- BaCuSF, film with its surfaces parallel to the (100) planes, about 8 Å thick, with H for the outermost F: N12-SX electron affinity 1.42 eV
- Mg7In [No. 12], neutral magnesium monovacancy (V_Mg) (next to 2 In and 10 Mg), 32-atom cell, In-rich: r2SCAN+SOC (remark: doubtful: it includes the strain energy of another functional's geometry) formation energy 0.75 eV
- PbTe3 [No. 129], tellurium-site selenium (Se_Te) (next to 6 Te), 1 in 24: mBEEF density of states within about 0.4 eV of the Fermi level 0.422 states/eV per atom
- CdHgZn5Te7 [No. 160], neutral cadmium on the zinc site (Cd_Zn) (site 5 of 5), 42-atom cell: r²SCAN mean outward shift of the defect site's first shell of neighbours 0.143 Å, largest shift of a host atom 0.185 Å